compound & symmetry & case & theory & remark & result & measured \\
\hline
B2 MnZn & Pm-3m & (210) surface & DFT-r2SCAN & - & specific surface energy 1.61 J/m² & - \\
Mg3ZnO4 & Pm-3m & - & G0W0@r2SCAN & - & N$_{v}$*K* (holes, G_0W_0) 19.3; G₀W₀ quasiparticle hole mass in the direction of smallest mass 0.77 m_e; G₀W₀ quasiparticle hole mass in the direction of largest mass 0.77 m_e; assured N$_{v}$*K* for holes from single-shot GW 7.8; assured G0W0 hole DOS effective mass 2.91 m_e & - \\
Ga$_{4}$AsP$_{3}$ & Amm2 & - & DD-r2SCANH with spin-orbit coupling & - & excess of the smallest direct bandgap over the fundamental bandgap at the DD-r2SCANH level 0.10 eV & - \\
stannite Cu$_{2}$ZnSiSe$_{4}$ & - & - & DFT-r2SCAN & - & calculated density 5.27 g/cm³; energy above the convex hull of competing phases 6 meV per atom; cohesive energy 3.49 eV per atom & Cu2ZnSiSe4 (orthorhombic wurtz-stannite, Pmn21): density = 5.22 g/cm³ (observed) \\
RhZn6 & C2/c & (010) surface & r2SCAN+rVV10 & - & E$_{vac}$ − E$_{F}$ 4.47 eV & - \\
Th$_{2}$Pd & I4/mcm & - & Ziman's formula (on r2SCAN's electron-phonon coupling, with PBEsol's spin-orbit correction) & - & d ln ρ$_{e}$-ph/dT at T = 300 K (r2SCAN, SOC-corrected where applicable) 0.340 % per K & - \\
MoNiB$_{2}$ & Pnma & - & PBEsol with the coupling to phonons & - & Sommerfeld constant γ 3.34 mJ/(mol K²) & - \\
LaMoO$_{3}$ & Pnma & temperature: 300, grain: 20 & Boltzmann equation in r2SCAN+U & without scattering by spins & directionally averaged κ$_{L}$ at 300 K (BTE, r2SCAN+U) 5.28 W/m-K; lattice thermal conductivity along the least conductive direction at 300 K (BTE, r2SCAN+U) 5.08 W/m-K; lattice thermal conductivity anisotropy κ$_{max}$/κ$_{min}$ at 300 K (r2SCAN+U, BTE) 1.07; mean phonon thermal conductivity κ$_{ph}$ at 300 K and 20 nm grain size calculated using r2SCAN with a Hubbard U correction 2.41 W/m-K & - \\